First-principles data

formula	symmetry	theory	lattice constant a [Å]	lattice constant b [Å]	lattice constant c [Å]
CsMnTiF6	Imma	PBE+U	7.642	7.736	10.81